When an O atom (bonded to 1 In, 1 Ga and 2 Zn; to 1 In, 1 Ga and 1 Zn without the defect; 3.95 Å from the defect) at an O vacancy (charge +2; the missing O was bonded to 1 In and 3 Zn; nearest metals Zn at 2.1 Å, In at 2.2 Å, Zn at 2.7 Å, Zn at 2.8 Å and Ga at 3.3 Å) in amorphous InGaZnO₄ with a low mass density of 5.53 g cm⁻³ is calculated with r2SCAN (remark: not checked against measurements; a learned potential made the glass; without the cell's charged background, about 0.2 eV higher per unit of positive charge; with the core hole its sign may differ), the initial-state O 1s binding energy relative to the average for oxygen in the defect-free film is 0.16 eV and the change in the atom's initial-state O 1s binding energy on introducing the defect is 0.20 eV.
We ran r2SCAN on an O atom (bonded to 1 Ga and 2 Zn; 3.45 Å from the defect) at an O vacancy holding one H (charge +1; as H on metal; the missing O was bonded to 2 Ga and 2 Zn; nearest metals Ga at 1.8 Å, Zn at 2.0 Å, Ga at 2.5 Å, Zn at 2.7 Å and Zn at 2.9 Å) in amorphous Ga-Zn oxide (Ga:Zn = 1:1) (remark: not checked against measurements; a learned potential made the glass; without the cell's charged background, about 0.2 eV higher per unit of positive charge; with the core hole its sign may differ) and found that its initial-state O 1s binding energy relative to the average for oxygen in the defect-free film is -0.32 eV and its change in the atom's initial-state O 1s binding energy on introducing the defect is -0.16 eV.